| crystal | space group | system | measured | functional | remark | result |
|---|---|---|---|---|---|---|
| (100) orthorhombic cesium rubidium manganese oxide Cs2RbMnO4 surface | Imm2 | d_slab = 15.7 Å | - | GAM | - | electron affinity 1.96 eV |
| rhombohedral ZrBrCl | R3m | nanosheet, layer count 2 | - | PET-OMat-S+D3(BJ) (machine-learned potential) | - | cleavage energy 0.32 J/m2 |
| LaRh2PtB | P2/m | - | - | HSE06 hybrid DFT | - | mean density of states in a window of roughly ±0.4 eV centred on E_F 0.155 states/eV per atom |
| (001) cubic calcium rhodium phosphide CaRhP surface | P2_13 | d_slab = 12.3 Å | - | HSE06 hybrid DFT | - | mean density of states in a window of roughly ±0.2 eV centred on E_F 0.364 states/eV per atom |
| NaSbS2 | - | (001) film, about 11 Å thick, with Ag for the outermost Na | - | HSE06 hybrid DFT | - | valence band maximum below the vacuum level 5.45 eV |
| tetragonal Sr4CdInAg8Ga6 | I-42m | - | - | DFT (PBEsol) | - | calculated band-gap energy 0.00 eV |
| rock-salt stannous selenide | - | point defect Co_{Sn}, dopant: Co, 6.25% | undoped SnSe (orthorhombic, Pnma): band gap 0.9 eV | HSE06 hybrid DFT | doubtful | calculated max. energy gap near E_F 1.188 eV; calculated HOMO-LUMO energy gap ΔE_HL 1.188 eV; net spin magnetisation per cell 3 μ_B |
| C14 Laves phase BaMg2 | - | neutral point defect Vac_{Mg} (12-fold site), 36-atom cell, Ba-rich growth conditions | - | DFT (PBEsol) | - | defect formation energy 0.72 eV |
| trigonal intermetallic CaMgCu | P31m | point defect Au_{Cu} (next to 3 Ca and 6 Mg), substituted fraction x = 1/18 | - | SCAN+rVV10 | - | mean density of states in a window of roughly ±0.4 eV centred on E_F 0.568 states/eV per atom |
| (010) orthorhombic intermetallic NbW2Mo3 surface | Cmmm | d_slab = 14.2 Å | - | DFT (PBEsol) | - | E_vac − E_F 4.02 eV |
| (110) cubic intermetallic WCr3 surface | Fm-3m | d_slab = 6.2 Å | - | DFT (PBEsol) | doubtful | surface energy γ 3.55 J/m2 |
| rhombohedral lanthanum yttrium lutetium oxide La2YLuO6 | R3 | - | - | DFT (PBEsol) | - | atomic volume 15.4 Å3/atom |
| monoclinic silver chromium titanium sulfide AgCrTiS4 | P2/m | - | - | mBEEF | - | maximum spin magnetic moment on a single atom 2.910 μ_B |
| (11-20) rhombohedral intermetallic Sr2RhZn surface | R3m | d_slab = 8.6 Å | - | DFT (PBEsol) | doubtful | mean density of states in a window of roughly ±0.2 eV centred on E_F 0.670 states/eV per atom |
| tetragonal lanthanum aluminum indium oxide La4AlInO | I4mm | - | - | SevenNet-0 (machine-learned potential) | - | E_f -1.10 eV per atom |
| Ag5ZnIn | P4/mmm | neutral Ag vacancy (11-fold site), 28-atom cell | - | r2SCAN+SOC | - | mean density of states in a window of roughly ±0.4 eV centred on E_F 0.330 states/eV per atom |
| rhombohedral magnesium cadmium selenide MgCd5Se6 | R3 | point defect As_{Se} (site 2 of 4), substituted fraction x = 1/12 | - | r2SCAN meta-GGA | - | energy of substitution 2.29 eV |
| tetragonal NaBaAgSnSe4 | I-4 | point defect Pb_{Na}, substituted fraction x = 1/4 | - | MACE-MPA-0 (machine-learned potential) | - | energy of substitution 1.32 eV |
| vanadium selenide VSe5 | - | nanosheet | - | TM | doubtful | mean density of states in a window of roughly ±0.4 eV centred on E_F 0.190 states/eV per atom |
| Bi2AsS2 | C2/m | - | - | HSE06 hybrid DFT | - | calculated band-gap energy 0.77 eV |
| rhombohedral diantimony tritelluride | R-3m | point defect Ga_{Sb}, substituted fraction x = 1/14 | - | r2SCAN+D3(BJ) | - | energy of substitution -0.06 eV |
| tetragonal intermetallic Ru2PtGa3 | P4/mmm | - | - | DFT (PBEsol) | - | bulk modulus K 216 GPa |
| orthorhombic zirconium palladium arsenide ZrPd7As2 | Fmmm | point defect Au_{Pd} (12-fold site), substituted fraction x = 1/21 | - | PET-OMat-S (machine-learned potential) | - | energy of substitution 0.66 eV |
| Z-phase NbCrN | - | - | - | PBEsol+DMFT | - | maximum dynamically screened moment of a d shell in the paramagnetic state 0.144 μ_B; largest instantaneous d-shell magnetic moment 1.912 μ_B |